DFT results

crystal	system	functional	remark	+1/0 trap level above the valence band edge of amorphous In2O3 [eV]
an In vacancy with added H near the interface of amorphous HfO2 on amorphous In2O3	3.0 Å into the amorphous In2O3 from interface 1	TASK	one site in one model; one charge is only metastable; includes a wider rearrangement of the stack; the same calculation in HSE06 missed its lab check	-1.08